First-principles data

Task: estimate the revPBE result for an isolated sheet of zirconium disulfide (biaxially strained in-plane by +1%).
Answer: electron affinity 5.21 eV

Task: estimate the SCAN result for a sheet of GeSSe.
Answer: calculated widest band gap in the vicinity of the Fermi level 0.299 eV and calculated energy gap between occupied and unoccupied states 0.299 eV

Q: What does GFN1-xTB (tight binding) give for neutral antisite Se on the S sublattice (Se_{S}) (site 4 of 4) in MoTiS2Se2 (space group P3m1) (36 atoms per supercell) (remark: doubtful: it relaxed to a cell whose proportions differ from the given one's by over 8%)?
A: The D(E) averaged from about 0.4 eV below to about 0.4 eV above E_F is 0.455 states/eV per atom.

Q: What does GGA-PBEsol give for substitutional Sn on the Al site (Sn_{Al}) in T2-Al2MgC2 (1 of 12 replaced) (remark: doubtful)?
A: The total magnetic moment per cell is 0.114 μB and the maximum site-projected spin moment is 0.005 μB.

Q: What does GGA-PBEsol give for a neutral P vacancy (V_{P}) in Al2AsP (space group P3m1) (36 atoms per supercell) (remark: doubtful)?
A: The total magnetic moment per cell is 0.248 μB and the maximum site-projected spin moment is 0.014 μB.

Task: estimate the rev-vdW-DF2 result for a neutral Te vacancy (next to 6 Ge) in Ge2SbGaTe5 (space group P3m1) (36-atom cell, from the pure elements).
Answer: E_f 1.38 eV

Task: estimate the r²SCAN result for the (110) surface of RuGe (space group Pm-3m) (film thickness 12.7 Å).
Answer: average distance from each atom to its closest neighbor 2.554 angstrom, slab thickness between the outermost nuclei 10.83 angstrom and shortest interatomic distance d_min 2.493 angstrom

Q: What does GGA-PBE give for Ca3La3Pb2 (space group R-3m)?
A: The D(E) averaged from about 0.4 eV below to about 0.4 eV above E_F is 0.883 states/eV per atom.

Task: estimate the GGA-PBE result for the (110) surface of TiZr2N3 (space group I4/mmm) (film thickness 4.5 Å).
Answer: E_vac − E_F 2.48 eV

Task: estimate the GGA-PBE result for the (100) surface of MoWSi4 (space group C2/m) (film thickness 7.9 Å).
Answer: γ_surf 2.36 J/m^2

Task: estimate the HSE result for an isolated sheet of SnSSe (biaxially strained in-plane by +2.4%).
Answer: calculated widest band gap in the vicinity of the Fermi level 1.840 eV and calculated energy gap between occupied and unoccupied states 1.840 eV

Q: What does GGA-PBEsol give for the (110) surface of rock-salt niobium carbide (film thickness 6.3 Å)?
A: The γ_surf is 3.40 J/m^2.
Measurements on NbC (Fm-3m) find a mean surface energy of 2.35 J/m².

Task: estimate the HSE06@PBE result for the (10-10) surface of ZrSiC2 (space group P63mc) (film thickness 8.5 Å).
Answer: calculated band gap 0.73 eV

Q: What does GGA-PBE give for Pd4AsP3Br4 (space group P1)?
A: The D_calc is 5.659 g/cm³, the average distance from each atom to its closest neighbor is 2.345 angstrom, the unit cell dimension a is 5.813 angstrom, the b is 6.787 angstrom, the c-axis length is 6.792 angstrom and the mean separation ⟨d⟩ between phosphorus and its 4 closest neighbors is 2.364 angstrom.

Q: What does GGA-PBE give for Pt2Pd3La (space group P6/mmm) (remark: doubtful: it includes the strain energy of another functional's geometry)?
A: The ΔH_f is -0.60 eV atom⁻¹.

Q: What does DFT-LDA give for the (11-20) surface of Pb3S2Se (space group P-3m1) (4.2 Å film)?
A: The electron affinity is 3.45 eV.